DFT results

| Crystal | Symmetry | experiment | Method | Result |
|---|---|---|---|---|
| Hf2Sb | I4/mmm | - | r2SCAN meta-GGA | calculated density 12.12 g/cm3; formation energy ΔE_cp relative to the most competing phases 39 meV/atom; E_coh 5.58 eV/atom; Fermi-level density of states 0.63 per eV per atom |
| Sn9Bi6OSe2 | Cm | - | r2SCAN meta-GGA | calculated density 7.35 g/cm3; formation energy ΔE_cp relative to the most competing phases 150 meV/atom; E_coh 2.94 eV/atom; Fermi-level density of states 0.15 per eV per atom |
| K2Zr6C3O6 | P-31m | - | r2SCAN meta-GGA | calculated density 5.02 g/cm3; formation energy ΔE_cp relative to the most competing phases 41 meV/atom; E_coh 6.77 eV/atom; Fermi-level density of states 0.16 per eV per atom |
| Fe32Ga4Al7Si21 | R3m | - | r2SCAN meta-GGA | calculated density 6.99 g/cm3; E_coh 4.66 eV/atom; Fermi-level density of states 0.453 per eV per atom |
| ThTiN2 | Cmcm | - | r2SCAN meta-GGA | calculated density 8.61 g/cm3; formation energy ΔE_cp relative to the most competing phases 214 meV/atom; E_coh 6.67 eV/atom; Fermi-level density of states 0.39 per eV per atom |
| Os4AlSi3 | Im-3m | - | r2SCAN meta-GGA | calculated density 14.19 g/cm3; formation energy ΔE_cp relative to the most competing phases 18 meV/atom; E_coh 6.66 eV/atom; Fermi-level density of states 0.29 per eV per atom |
| Sr3RhSn3 | C2/m | - | r2SCAN meta-GGA | calculated density 5.64 g/cm3; formation energy ΔE_cp relative to the most competing phases 29 meV/atom; E_coh 3.67 eV/atom; Fermi-level density of states 0.52 per eV per atom |
| LiSc2Zr3Pt4AuPb2Sn3 | I-4m2 | - | r²SCAN+rVV10 | calculated density 10.53 g/cm3; formation energy ΔE_cp relative to the most competing phases 0 meV/atom; E_coh 5.53 eV/atom |
| Mg3ZnIn8S16 | P-4m2 | - | r²SCAN+rVV10 | calculated density 4.23 g/cm3; formation energy ΔE_cp relative to the most competing phases 0 meV/atom; E_coh 3.77 eV/atom |
| Zr4Ta9C11 | P-1 | - | r2SCAN meta-GGA | calculated density 11.72 g/cm3; formation energy ΔE_cp relative to the most competing phases 5 meV/atom; E_coh 8.25 eV/atom; Fermi-level density of states 0.25 per eV per atom |
| Sc2ZrN3 | I4/mmm | - | r2SCAN meta-GGA | calculated density 5.33 g/cm3; formation energy ΔE_cp relative to the most competing phases 4 meV/atom; E_coh 6.83 eV/atom; Fermi-level density of states 0.18 per eV per atom |
| D019 Co3Pt | P63/mmc | - | r2SCAN meta-GGA | calculated density 12.87 g/cm3; formation energy ΔE_cp relative to the most competing phases -49 meV/atom; E_coh 5.08 eV/atom; Fermi-level density of states 0.49 per eV per atom |
| Ge2SeS | P21/m | - | r²SCAN+rVV10 | calculated density 4.76 g/cm3; formation energy ΔE_cp relative to the most competing phases 30 meV/atom; E_coh 3.72 eV/atom |
| SrLa3Sb4 | Cmmm | - | r²SCAN+rVV10 | calculated density 5.81 g/cm3; formation energy ΔE_cp relative to the most competing phases 66 meV/atom; E_coh 4.59 eV/atom; Fermi-level density of states 0.61 per eV per atom |
| Ba16LaCu7TaTe7O48 | Cmmm | - | r2SCAN meta-GGA | calculated density 6.85 g/cm3; formation energy ΔE_cp relative to the most competing phases 27 meV/atom; E_coh 4.96 eV/atom |
| MgZnO2 | Pmc21 | - | r2SCAN meta-GGA | calculated density 4.28 g/cm3; formation energy ΔE_cp relative to the most competing phases 51 meV/atom; E_coh 4.47 eV/atom |
| Ga2S3 | P321 | Ga2S3 (α): density = 3.65 g/cm³ | vdW-DF3-opt2 | calculated density 3.71 g/cm3; formation energy ΔE_cp relative to the most competing phases 66 meV/atom |
| Zr6ReZn5 | Cmmm | - | r2SCAN meta-GGA | calculated density 8.01 g/cm3; formation energy ΔE_cp relative to the most competing phases -1 meV/atom; E_coh 4.42 eV/atom; Fermi-level density of states 0.53 per eV per atom |
| HfNiGe | Pnma | - | r2SCAN meta-GGA | calculated density 11.33 g/cm3; formation energy ΔE_cp relative to the most competing phases 37 meV/atom; E_coh 5.73 eV/atom; Fermi-level density of states 0.12 per eV per atom |
| LiHfCu4 | F-43m | - | r2SCAN meta-GGA | calculated density 8.96 g/cm3; formation energy ΔE_cp relative to the most competing phases 39 meV/atom; E_coh 4.01 eV/atom; Fermi-level density of states 0.56 per eV per atom |
| Hf5Nb13Sn8C12 | P2/m | - | r2SCAN meta-GGA | calculated density 9.27 g/cm3; formation energy ΔE_cp relative to the most competing phases 35 meV/atom; E_coh 6.73 eV/atom; Fermi-level density of states 0.48 per eV per atom |
| AlGeTe | P3m1 | - | r²SCAN+rVV10 | calculated density 4.58 g/cm3; formation energy ΔE_cp relative to the most competing phases 204 meV/atom; E_coh 3.56 eV/atom |
| VO2(IO3) | Cc | - | r²SCAN+D4 | calculated density 4.45 g/cm3; formation energy ΔE_cp relative to the most competing phases 33 meV/atom |
| CuV2O6 | P-1 | - | r²SCAN+U+rVV10 | calculated density 4.26 g/cm3; formation energy ΔE_cp relative to the most competing phases 44 meV/atom |